First-principles data

* HfTaNbO7 (P1, No. 1): r2SCAN+rVV10 E_form -3.24 eV per atom
* Be4Ni2N3 (P-3m1): GGA-PBE bulk modulus 188 GPa